Simulation summary

InTe₃ (space group Cmcm, no. 63) was studied in r2SCAN+rVV10, where its hyperbolic spectral bandwidth Δ(ħω) equals 0.75 eV and its mean imaginary part of the interband dielectric function from 800 to 2500 nm equals 27.